First-principles data

amorphous Ga-Zn oxide (Ga:Zn = 1:1), O atom (neighbours Ga at 1.83 Å (which has 4 O), Ga at 1.94 Å (4 O), Zn at 2.05 Å (4 O); 2.64 Å from the defect) at an O vacancy (charge +1; the missing O was bonded to 2 Ga and 1 Zn; nearest metals Ga at 1.6 Å, Ga at 1.8 Å, Zn at 2.5 Å, Ga at 3.0 Å and Zn at 3.3 Å) by LAK on r2SCAN geometries (remark: not checked against measurements; a learned potential made the glass; this form is never the stable one in HSE06) → oxygen-17 isotropic hyperfine coupling (HFC) -96.0 MHz, oxygen-17 principal hyperfine parameter A of smallest magnitude -74.0 MHz, intermediate-magnitude ¹⁷O A-tensor principal component -74.0 MHz, ¹⁷O hyperfine principal value (largest in magnitude) -139 MHz
amorphous form of InGaZnO4, O atom (neighbours Zn at 2.03 Å (which has 5 O), Zn at 2.09 Å (4 O), In at 2.15 Å (5 O), In at 2.27 Å (5 O); 2.82 Å from the defect) at an O vacancy (charge +1; the missing O was bonded to 3 In and 1 Ga; nearest metals In at 2.1 Å, In at 2.3 Å, Ga at 2.3 Å, In at 2.5 Å and Ga at 3.4 Å) by HSE06 on r2SCAN geometries (remark: not checked against measurements; a learned potential made the glass; it may ionize in a larger cell; this form is never the stable one in HSE06) → oxygen-17 isotropic hyperfine coupling (HFC) -63.4 MHz, oxygen-17 principal hyperfine parameter A of smallest magnitude -55.5 MHz, intermediate-magnitude ¹⁷O A-tensor principal component -56.0 MHz, ¹⁷O hyperfine principal value (largest in magnitude) -78.7 MHz
amorphous In-Ga-Zn oxide (In:Ga:Zn = 1:2:1), O atom (neighbours Ga at 1.82 Å (which has 4 O), In at 2.21 Å (4 O), In at 2.24 Å (6 O); 4.9 Å from the defect) at an O vacancy holding one H (charge 0; as H on metal; the missing O was bonded to 1 In and 2 Ga; nearest metals Ga at 1.9 Å, Ga at 1.9 Å, Zn at 3.0 Å, Ga at 3.1 Å and Ga at 3.2 Å) by r2SCAN meta-GGA (remark: not checked against measurements; a learned potential made the glass; this form is never the stable one in HSE06) → oxygen-17 isotropic hyperfine coupling (HFC) -61.0 MHz, oxygen-17 principal hyperfine parameter A of smallest magnitude -51.5 MHz, intermediate-magnitude ¹⁷O A-tensor principal component -51.7 MHz, ¹⁷O hyperfine principal value (largest in magnitude) -79.7 MHz
amorphous mixed oxide of indium, gallium and zinc in the atomic proportions 1:4:1, O atom (neighbours Ga at 1.84 Å (which has 3 O), Ga at 1.85 Å (4 O), Zn at 1.98 Å (4 O); 3.17 Å from the defect) at an O vacancy (charge +1; the missing O was bonded to 2 Ga and 1 Zn; nearest metals Zn at 1.8 Å, Ga at 1.8 Å, Ga at 2.3 Å, Zn at 3.5 Å and In at 3.6 Å) by LAK on r2SCAN geometries (remark: not checked against measurements; a learned potential made the glass; this form is never the stable one in HSE06) → oxygen-17 isotropic hyperfine coupling (HFC) -48.7 MHz, oxygen-17 principal hyperfine parameter A of smallest magnitude -33.5 MHz, intermediate-magnitude ¹⁷O A-tensor principal component -33.9 MHz, ¹⁷O hyperfine principal value (largest in magnitude) -78.6 MHz
amorphous In-Ga-Zn oxide (In:Ga:Zn = 1:1:4), O atom (neighbours Ga at 1.89 Å (which has 5 O), Zn at 2.04 Å (4 O), Ga at 2.08 Å (5 O), In at 2.25 Å (5 O); H at 2.21 Å; 2.21 Å from the defect) at interstitial H (charge 0; as H on metal; nearest metals Zn at 1.8 Å, Zn at 2.1 Å, Ga at 2.4 Å, Zn at 2.4 Å and Zn at 2.9 Å) by r2SCAN meta-GGA (remark: a learned potential made the glass; this form is never the stable one in HSE06) → oxygen-17 isotropic hyperfine coupling (HFC) -30.2 MHz, oxygen-17 principal hyperfine parameter A of smallest magnitude -11.9 MHz, intermediate-magnitude ¹⁷O A-tensor principal component -12.0 MHz, ¹⁷O hyperfine principal value (largest in magnitude) -66.8 MHz
amorphous mixed oxide of indium, gallium and zinc in the atomic proportions 2:1:3, O atom (neighbours Zn at 1.93 Å (which has 5 O), In at 2.03 Å (4 O), In at 2.08 Å (5 O); 3.21 Å from the defect) at an O vacancy (charge +1; the missing O was bonded to 1 In and 2 Zn; nearest metals Zn at 1.5 Å, In at 2.0 Å, Zn at 2.6 Å, Zn at 3.3 Å and Zn at 3.4 Å) by r2SCAN meta-GGA (remark: not checked against measurements; a learned potential made the glass; it may ionize in a larger cell; this form is never the stable one in HSE06) → oxygen-17 isotropic hyperfine coupling (HFC) -51.1 MHz, oxygen-17 principal hyperfine parameter A of smallest magnitude -38.5 MHz, intermediate-magnitude ¹⁷O A-tensor principal component -39.1 MHz, ¹⁷O hyperfine principal value (largest in magnitude) -75.5 MHz
amorphous form of Ga2O3, O atom (neighbours Ga at 1.84 Å (which has 4 O), Ga at 1.88 Å (4 O), Ga at 2.04 Å (4 O); 2.99 Å from the defect) at an O vacancy holding one H (charge 0; as H on metal; the missing O was bonded to 3 Ga; nearest metals Ga at 1.8 Å, Ga at 1.9 Å, Ga at 2.1 Å, Ga at 3.1 Å and Ga at 3.3 Å) by r2SCAN meta-GGA (remark: not checked against measurements; a learned potential made the glass; this form is never the stable one in HSE06) → oxygen-17 isotropic hyperfine coupling (HFC) -139 MHz, oxygen-17 principal hyperfine parameter A of smallest magnitude -124 MHz, intermediate-magnitude ¹⁷O A-tensor principal component -125 MHz, ¹⁷O hyperfine principal value (largest in magnitude) -167 MHz
amorphous In-Zn oxide (In:Zn = 1:1), O atom (neighbours Zn at 1.97 Å (which has 4 O), Zn at 2.04 Å (4 O), Zn at 2.07 Å (4 O), In at 2.12 Å (4 O); 3.04 Å from the defect) at an O vacancy (charge +1; the missing O was bonded to 4 In; nearest metals In at 2.1 Å, In at 2.3 Å, In at 2.4 Å, In at 2.4 Å and Zn at 3.3 Å) by HSE06 on r2SCAN geometries (remark: not checked against measurements; a learned potential made the glass; it may ionize in a larger cell; this form is never the stable one in HSE06) → oxygen-17 isotropic hyperfine coupling (HFC) -57.4 MHz, oxygen-17 principal hyperfine parameter A of smallest magnitude -48.0 MHz, intermediate-magnitude ¹⁷O A-tensor principal component -48.1 MHz, ¹⁷O hyperfine principal value (largest in magnitude) -76.0 MHz
amorphous mixed oxide of indium, gallium and zinc in the atomic proportions 2:1:1, O atom (neighbours Zn at 1.92 Å (which has 4 O), Zn at 1.95 Å (4 O), In at 2.20 Å (5 O), In at 2.28 Å (5 O); 2.63 Å from the defect) at an O vacancy holding two H (charge +1; as two H on metals; the missing O was bonded to 1 In, 1 Ga and 2 Zn; nearest metals In at 1.8 Å, Zn at 2.2 Å, Zn at 2.2 Å, Ga at 2.3 Å and Zn at 3.5 Å) by LAK on r2SCAN geometries (remark: a learned potential made the glass; the structure isn't a minimum in HSE06; this form is never the stable one in HSE06) → oxygen-17 isotropic hyperfine coupling (HFC) -19.6 MHz, oxygen-17 principal hyperfine parameter A of smallest magnitude -6.5 MHz, intermediate-magnitude ¹⁷O A-tensor principal component -6.7 MHz, ¹⁷O hyperfine principal value (largest in magnitude) -45.7 MHz
Ga-Zn-O in the amorphous phase (Ga:Zn at. ratio 1:5), O atom (neighbours Zn at 1.97 Å (which has 4 O), Zn at 1.98 Å (4 O), Zn at 2.02 Å (4 O), Zn at 2.05 Å (4 O); 2.67 Å from the defect) at interstitial H (charge 0; as H on metal; nearest metals Zn at 1.7 Å, Zn at 1.8 Å, Zn at 3.0 Å, Zn at 3.2 Å and Zn at 3.3 Å) by r2SCAN meta-GGA (remark: a learned potential made the glass; this form is never the stable one in HSE06) → oxygen-17 isotropic hyperfine coupling (HFC) -17.9 MHz, oxygen-17 principal hyperfine parameter A of smallest magnitude -4.5 MHz, intermediate-magnitude ¹⁷O A-tensor principal component -4.6 MHz, ¹⁷O hyperfine principal value (largest in magnitude) -44.7 MHz
amorphous mixed oxide of indium, gallium and zinc in the atomic proportions 1:1:2, O atom (neighbours Ga at 1.88 Å (which has 4 O), Zn at 2.00 Å (4 O), In at 2.10 Å (4 O), Zn at 2.21 Å (5 O); 3.78 Å from the defect) at an O vacancy (charge +1; the missing O was bonded to 2 In and 2 Zn; nearest metals In at 2.0 Å, Zn at 2.0 Å, In at 2.5 Å, Zn at 2.6 Å and Zn at 3.5 Å) by LAK on r2SCAN geometries (remark: not checked against measurements; a learned potential made the glass; this form is never the stable one in HSE06) → oxygen-17 isotropic hyperfine coupling (HFC) -28.8 MHz, oxygen-17 principal hyperfine parameter A of smallest magnitude -21.0 MHz, intermediate-magnitude ¹⁷O A-tensor principal component -21.2 MHz, ¹⁷O hyperfine principal value (largest in magnitude) -44.2 MHz
amorphous mixed oxide of indium, gallium and zinc in the atomic proportions 1:3:2, O atom (neighbours Zn at 1.90 Å (which has 4 O), Ga at 1.91 Å (4 O), Ga at 1.93 Å (4 O); 1.77 Å from the defect) at an O vacancy (charge +1; the missing O was bonded to 2 Ga and 1 Zn; nearest metals Ga at 1.7 Å, Ga at 1.7 Å, Zn at 2.6 Å, Ga at 3.3 Å and Zn at 3.5 Å) by r2SCAN meta-GGA (remark: not checked against measurements; a learned potential made the glass; this form is never the stable one in HSE06) → oxygen-17 isotropic hyperfine coupling (HFC) -88.0 MHz, oxygen-17 principal hyperfine parameter A of smallest magnitude -77.0 MHz, intermediate-magnitude ¹⁷O A-tensor principal component -78.0 MHz, ¹⁷O hyperfine principal value (largest in magnitude) -110 MHz
In-Zn-O in the amorphous phase (In:Zn at. ratio 1:3), O atom (neighbours Zn at 2.00 Å (which has 5 O), Zn at 2.03 Å (4 O), Zn at 2.03 Å (5 O), In at 2.11 Å (5 O); 2.57 Å from the defect) at interstitial H (charge 0; as H on metal; nearest metals Zn at 1.7 Å, Zn at 2.1 Å, Zn at 2.5 Å, Zn at 2.8 Å and Zn at 3.1 Å) by r2SCAN meta-GGA (remark: a learned potential made the glass; the structure isn't a minimum in HSE06; this form is never the stable one in HSE06) → oxygen-17 isotropic hyperfine coupling (HFC) -27.0 MHz, oxygen-17 principal hyperfine parameter A of smallest magnitude -9.6 MHz, intermediate-magnitude ¹⁷O A-tensor principal component -9.7 MHz, ¹⁷O hyperfine principal value (largest in magnitude) -61.6 MHz
amorphous In-Ga oxide (In:Ga = 1:5), O atom (neighbours Ga at 1.89 Å (which has 4 O), Ga at 1.89 Å (4 O), Ga at 1.94 Å (3 O); 3.2 Å from the defect) at an O vacancy holding one H (charge 0; as H on metal; the missing O was bonded to 1 In and 2 Ga; nearest metals Ga at 1.8 Å, Ga at 2.0 Å, In at 2.1 Å, Ga at 3.6 Å and Ga at 3.6 Å) by LAK on r2SCAN geometries (remark: not checked against measurements; a learned potential made the glass; it may ionize in a larger cell; this form is never the stable one in HSE06) → oxygen-17 isotropic hyperfine coupling (HFC) -91.0 MHz, oxygen-17 principal hyperfine parameter A of smallest magnitude -83.0 MHz, intermediate-magnitude ¹⁷O A-tensor principal component -84.0 MHz, ¹⁷O hyperfine principal value (largest in magnitude) -105 MHz
Ga-Zn-O in the amorphous phase (Ga:Zn at. ratio 5:1), O atom (neighbours Ga at 1.82 Å (which has 4 O), Ga at 1.87 Å (4 O), Ga at 2.00 Å (4 O); 2.22 Å from the defect) at an O vacancy (charge +1; the missing O was bonded to 2 Ga and 1 Zn; nearest metals Ga at 1.8 Å, Ga at 2.1 Å, Zn at 2.4 Å, Ga at 2.8 Å and Ga at 3.2 Å) by r2SCAN meta-GGA (remark: not checked against measurements; a learned potential made the glass; this form is never the stable one in HSE06) → oxygen-17 isotropic hyperfine coupling (HFC) -103 MHz, oxygen-17 principal hyperfine parameter A of smallest magnitude -92.0 MHz, intermediate-magnitude ¹⁷O A-tensor principal component -92.0 MHz, ¹⁷O hyperfine principal value (largest in magnitude) -126 MHz
Ga-Zn-O in the amorphous phase (Ga:Zn at. ratio 1:2), O atom (neighbours Ga at 1.83 Å (which has 3 O), Zn at 1.93 Å (4 O), Zn at 1.96 Å (4 O); 2.92 Å from the defect) at an O vacancy (charge +1; the missing O was bonded to 1 Ga and 3 Zn; nearest metals Ga at 2.0 Å, Zn at 2.2 Å, Zn at 2.3 Å, Zn at 2.7 Å and Zn at 3.3 Å) by r2SCAN meta-GGA (remark: not checked against measurements; a learned potential made the glass; this form is never the stable one in HSE06) → oxygen-17 isotropic hyperfine coupling (HFC) -62.9 MHz, oxygen-17 principal hyperfine parameter A of smallest magnitude -46.9 MHz, intermediate-magnitude ¹⁷O A-tensor principal component -47.5 MHz, ¹⁷O hyperfine principal value (largest in magnitude) -94.3 MHz
amorphous mixed oxide of indium, gallium and zinc in the atomic proportions 1:3:6, O atom (neighbours Ga at 1.82 Å (which has 4 O), Ga at 1.86 Å (3 O), Zn at 1.99 Å (4 O); 2.97 Å from the defect) at an O vacancy holding one H (charge 0; as H on metal; the missing O was bonded to 1 In, 2 Ga and 1 Zn; nearest metals Ga at 1.7 Å, Ga at 1.9 Å, Zn at 1.9 Å, In at 2.6 Å and Ga at 3.2 Å) by HSE06 on r2SCAN geometries (remark: not checked against measurements; a learned potential made the glass; this form is never the stable one in HSE06) → oxygen-17 isotropic hyperfine coupling (HFC) -45.6 MHz, oxygen-17 principal hyperfine parameter A of smallest magnitude -30.8 MHz, intermediate-magnitude ¹⁷O A-tensor principal component -31.2 MHz, ¹⁷O hyperfine principal value (largest in magnitude) -74.9 MHz
amorphous mixed oxide of indium, gallium and zinc in the atomic proportions 3:2:1, O atom (neighbours Ga at 1.88 Å (which has 4 O), Ga at 1.91 Å (4 O), In at 2.13 Å (4 O); 3.24 Å from the defect) at an O vacancy (charge +1; the missing O was bonded to 3 In and 1 Ga; nearest metals In at 1.6 Å, Ga at 2.0 Å, In at 2.5 Å, In at 2.7 Å and Zn at 3.3 Å) by r2SCAN meta-GGA (remark: not checked against measurements; a learned potential made the glass; it may ionize in a larger cell; this form is never the stable one in HSE06) → oxygen-17 isotropic hyperfine coupling (HFC) -51.5 MHz, oxygen-17 principal hyperfine parameter A of smallest magnitude -48.2 MHz, intermediate-magnitude ¹⁷O A-tensor principal component -48.6 MHz, ¹⁷O hyperfine principal value (largest in magnitude) -57.6 MHz
amorphous In-Zn oxide (In:Zn = 1:2), O atom (neighbours Zn at 1.90 Å (which has 4 O), In at 2.06 Å (5 O), In at 2.10 Å (5 O); H at 2.24 Å; 2.24 Å from the defect) at interstitial H (charge 0; as H on metal; nearest metals Zn at 2.2 Å, In at 2.5 Å, In at 2.6 Å, In at 2.9 Å and Zn at 3.0 Å) by r2SCAN meta-GGA (remark: a learned potential made the glass; the structure isn't a minimum in HSE06; this form is never the stable one in HSE06) → oxygen-17 isotropic hyperfine coupling (HFC) -58.3 MHz, oxygen-17 principal hyperfine parameter A of smallest magnitude -43.6 MHz, intermediate-magnitude ¹⁷O A-tensor principal component -44.5 MHz, ¹⁷O hyperfine principal value (largest in magnitude) -86.7 MHz
amorphous mixed oxide of indium, gallium and zinc in the atomic proportions 3:1:1, O atom (neighbours Zn at 1.95 Å (which has 4 O), Zn at 1.98 Å (3 O), Zn at 2.03 Å (4 O), Zn at 2.11 Å (4 O); 2.7 Å from the defect) at an O vacancy holding two H (charge +1; as two H on metals; the missing O was bonded to 1 In and 3 Zn; nearest metals Zn at 2.0 Å, Zn at 2.1 Å, In at 2.2 Å, Zn at 2.8 Å and Zn at 3.3 Å) by HSE06 on r2SCAN geometries (remark: a learned potential made the glass; the structure isn't a minimum in HSE06; this form is never the stable one in HSE06) → oxygen-17 isotropic hyperfine coupling (HFC) -10.6 MHz, oxygen-17 principal hyperfine parameter A of smallest magnitude 4.2 MHz, intermediate-magnitude ¹⁷O A-tensor principal component 4.3 MHz, ¹⁷O hyperfine principal value (largest in magnitude) -40.3 MHz
In-Zn-O in the amorphous phase (In:Zn at. ratio 1:5), O atom (neighbours Zn at 1.88 Å (which has 3 O), Zn at 1.95 Å (4 O), Zn at 1.97 Å (4 O); 2.62 Å from the defect) at interstitial H (charge 0; as H on metal; nearest metals Zn at 1.7 Å, Zn at 1.7 Å, Zn at 2.4 Å, Zn at 2.5 Å and Zn at 2.9 Å) by LAK on r2SCAN geometries (remark: a learned potential made the glass; the structure isn't a minimum in HSE06; this form is never the stable one in HSE06) → oxygen-17 isotropic hyperfine coupling (HFC) -19.8 MHz, oxygen-17 principal hyperfine parameter A of smallest magnitude -4.6 MHz, intermediate-magnitude ¹⁷O A-tensor principal component -4.7 MHz, ¹⁷O hyperfine principal value (largest in magnitude) -50.1 MHz